With vdW-DF3-opt2, we obtain for BeCd2O3 (Imm2) a volume of 13 Å³/atom.
Calculations on ZnSiSb2 (I-42d) with PBEsol yield a volume of 27 Å³/atom.
Calculations on HfTi2Pt9 (P-3m1) with r2SCAN yield a density of 18.21 g/cm³, a mean distance to the nearest neighbour of 2.773 Å, a lattice constant a of 5.590 Å, a lattice constant c of 6.839 Å, a mean distance from Ti to its 12 nearest neighbours of 2.787 Å and a mean distance from Hf to its 12 nearest neighbours of 2.808 Å.
Calculations on CaPdCu4 (F-43m) with OFR2 yield a formation energy of -0.2 eV/atom.
With SCAN+rVV10, we obtain for ZrSiCSn (P3m1) a formation energy of 0.5 eV/atom.
Calculations on LaPdAs (I41md) with HSE06 (remark: without LO-TO splitting) yield a highest zone-center phonon frequency of 232 cm-1.
With SevenNet-l3i5 (machine-learned potential), we obtain for Cu2HgSnS2Se2 (C2) (remark: without LO-TO splitting) a highest zone-center phonon frequency of 294 cm-1.
Calculations on VGa (Cmcm) with RPA@r²SCAN yield a formation energy of -0.2 eV/atom.
With r2SCAN, we obtain for LiTaOsSi (F-43m) a mean lattice thermal conductivity at 300 K of 28.76 W/(m K) and a mean lattice thermal conductivity at 300 K with a single isotope of each element of 29.18 W/(m K).
With r²SCAN+SOC, we obtain for Hf2TaNbSiGe (C2/c) (remark: doubtful: it includes the strain energy of another functional's geometry) a formation energy of -0.7 eV/atom.
With CHGNet 0.3.0 (machine-learned potential), we obtain for vacancy-ordered double perovskite Rb2PtBr6 (Fm-3m) a volume of 33 Å³/atom.
With PBEsol, we obtain for HfRuN (P4/nmm) (remark: without LO-TO splitting) a highest zone-center phonon frequency of 635 cm-1.
Calculations on HgInPTe (R3m) with PBEsol yield a density of states within about 0.2 eV of the Fermi level of 0.039 states/eV per atom.
Calculations on GaO (gallium monoxide) (I4/mmm) with HSE06 yield a theoretical band gap of 2.8 eV.
Calculations on AuCu2Sn (I-4m2) with PBEsol yield a lowest optical phonon at the zone centre (negative if imaginary) of 88.32 cm⁻¹, a resistivity from phonons at 300 K (in the basal plane) of 10.87 μΩ cm, a resistivity from phonons at 300 K (along c) of 14.03 μΩ cm, an electron-phonon coupling constant λ of 0.428 and an electrons' mean free path at 300 K of 9.533 nm.
Calculations on BeZnS2 (Pmn21) with PBEsol yield a transverse speed of sound in a polycrystal of 3.678 km/s and an elastic Debye temperature of 478.1 K.
With PBEsol, we obtain for TaNiSi (F-43m) a volume of 15 Å³/atom.
With PBEsol, we obtain for SrAg2GaAl (Imm2) (in the SrAg2GaSn lattice) an electron-phonon coupling constant λ of 0.844 and an electrons' mean free path at 300 K of 4.581 nm.
Calculations on InGa3VSb5 (R3m) with PBEsol yield a formation energy of 0.1 eV/atom.
With LAK, we obtain for BaCaLa2Ir (P4/mmm) a density of states within about 0.2 eV of the Fermi level of 0.686 states/eV per atom.
With r2SCAN, we obtain for Nb10SnPb (C2/m) (uniaxially strained by -2.25% along [100]) a longest distance from Nb to its first shell of neighbours of 3.555 Å and a mean transverse strain of 0.832 %.
Calculations on LaYRuPd (F-43m) with PBEsol (remark: doubtful) yield an electron-phonon coupling constant λ of 0.377.
With LDA, we obtain for Na2Ag2Br3I (P4/mmm) (remark: doubtful: the cell and its end members may not have kept one structure) an energy of mixing from Na4Br3I and Ag4Br3I in the Pm-3m structure of 23.48 meV/atom.
With PBEsol, we obtain for RuNi7 (Fm-3m) a volume of 11 Å³/atom.
With PET-MAD-S 1.6 (machine-learned potential), we obtain for KTl2NbSe4 (I-42m) a lowest optical phonon at the zone centre (negative if imaginary) of 31.35 cm⁻¹.
With vdW-DF-cx, we obtain for Heusler TiCo2Al (Fm-3m) (+2% uniaxial strain along [110]) a net magnetic moment of 0.2 μB/atom. Experiment gives unstrained TiCo2Al (L2_1, Fm-3m) a saturation moment per atom of 0.175 μB.
With r2SCAN, we obtain for InB2N2P (I-4m2) a shear modulus (Hill average) of 114.9 GPa, a Young's modulus (Hill average) of 287.1 GPa, an elastic constant C11 of 378.9 GPa, an elastic constant C12 of 40.69 GPa and an elastic constant C13 of 124.7 GPa.
With HSE06, we obtain for Zn2Cd2SeTe3 (Amm2) a volume of 30 Å³/atom.
Calculations on D019 Fe3Ga (under biaxial strain of -1.6% in the (10-10) plane) with HSE06 yield a density of states within about 0.2 eV of the Fermi level of 0.382 states/eV per atom, a spin polarisation near the Fermi level of -32.08 % and a largest spin moment on one atom of 3.080 μB. Measurements on unstrained Fe3Ga (Fm-3m) find an ordered moment of 1.5 μB (for Fe, 298 K, site A).
With vdW-DF3-opt1, we obtain for Nb6InBi (Pm-3) a volume of 19 Å³/atom.
Calculations on HfFe4Pd (F-43m) (+6.75% shear strain between [110] and [001]) with PBEsol yield a net magnetic moment of 1.3 μB/atom.
Calculations on Ag2AlGaS4 (I-4) with PET-OMAD-S (machine-learned potential) yield a lowest optical phonon at the zone centre (negative if imaginary) of 34.73 cm⁻¹.